First-principles data

PET-OMat-S (machine-learned potential) gives Ni7Si in P-6m2 a C44 of 49.77 GPa, a ν (Hill average) of 0.350, a polycrystalline P-wave velocity of 5.936 km s⁻¹, an isotropic aggregate V_S of 2.848 km s⁻¹ and a Debye temperature Θ_D from the average sound velocity of 432.3 K.

MACE-MPA-0 (machine-learned potential) gives Co2ZrSi2 in I4/mmm (+3% biaxial strain in the (100) plane) a V/N of 14.1 Å^3/atom.

MACE-MPA-0 (machine-learned potential) gives Cu7Ag2 in P-31m a C44 of 36.17 GPa, a ν (Hill average) of 0.350, a polycrystalline P-wave velocity of 4.346 km s⁻¹, an isotropic aggregate V_S of 2.087 km s⁻¹ and a Debye temperature Θ_D from the average sound velocity of 293.4 K.

r²SCAN gives VNi3 in R-3m (remark: doubtful: the average over energy may be far from the value at the Fermi level itself, and can even change the other way) a near-Fermi-level density of states (DOS, window half-width ≈ 0.4 eV) of 1.030 states/eV per atom.

OFR2 predicts that Sc2SnSb in Cmcm has a V/N of 24.1 Å^3/atom.

PET-OMat-S (machine-learned potential) predicts that MnFe3C4 in Pmm2 has a lowest Γ-point phonon frequency excluding acoustic modes (imaginary reported as negative) of -311.8 cm⁻¹.

GGA-PBEsol gives HfNbMo2N4 in P3m1 a lattice parameter along the a axis of 2.959 angstrom, a lattice parameter c of 10.90 angstrom, a ρ_calc of 10.43 g/cm³ and an average nearest-neighbor distance of 2.155 angstrom.

r2SCAN+rVV10 predicts that BiAlO3 in R3c (at the lattice parameters of BiFeO3) has a conduction-band effective mass of 0.37 m_0.

r²SCAN gives RhNiSi3Ge in P21/m a V/N of 14.5 Å^3/atom.

PBEsol+DMFT gives ZrNbO4 in I-4m2 a max. long-lived d moment (PM state) of 0.599 μB, a maximum equal-time d-shell moment of 1.481 μB and a ratio of the quasiparticle effective mass to the band mass of 1.723.

GGA-PBEsol gives Co2PdPtFe8 in C2/m a V/N of 11.9 Å^3/atom.

HSE predicts that Pb2CdS3 in I4/mmm (remark: doubtful: it includes the strain energy of another functional's geometry) has a formation energy from the elements of -0.58 eV/atom.